First-principles data

formula, symmetry, system, theory, remark, ⁷³Ge principal hyperfine coupling constant of smallest magnitude [MHz], ⁷³Ge principal hyperfine coupling constant of intermediate magnitude [MHz], principal component of A(⁷³Ge) with the largest absolute value [MHz]
α-quartz GeO2, P3121, "Hf on Ge's site next to interstitial H, charge 0, spin 1/2, about C1 symmetry, nucleus: Ge with 4 O at 1.76 to 2.18 Å, with the most spin", DFT-HSE06, this charge is never the stable one; the isotropic part lacks core polarization, -544, -546, -591
diamond-cubic Ge, Fd-3m, "In on Ge's site next to S on Ge's site, at the measured lattice, charge 0, spin 1/2, about C3v symmetry, nucleus: Ge with 4 Ge at 2.45 to 2.46 Å, 2.45 Å from the atom with the most spin, mean of 6 alike", DFT-HSE06, the cell is far too small for this state; sensitive to the k-mesh; the isotropic part lacks core polarization, -5.84, -6.37, -7.47
wurtzite AlN, P63mc, "Ge on Al's site next to a vacancy of N, charge -3, spin 1/2, about Cs symmetry, nucleus: Ge with 3 Al at 2.34 to 2.37 Å, part of the defect and with the most spin", DFT-HSE06, the isotropic part lacks core polarization, -354, -355, -401
alpha-quartz SiO2, P3221, "Ge on Si's site next to S on O's site, charge -1, spin 1/2, about C1 symmetry, nucleus: Ge with 3 O at 1.81 to 1.84 Å and 1 S at 2.39 Å, part of the defect and with the most spin", DFT-HSE06, "a lower, rearranged state exists; the isotropic part lacks core polarization", -706, -711, -743
hexagonal La2O3, -, "Ge at the La position (Ge(La)), charge -2, spin 1/2, about C1 symmetry, nucleus: Ge with 2 O at 1.94 to 1.98 Å and 1 La at 3.25 Å, part of the defect and with the most spin", DFT-HSE06, this charge is never the stable one; the isotropic part lacks core polarization, -6.43, 71.6, 74.1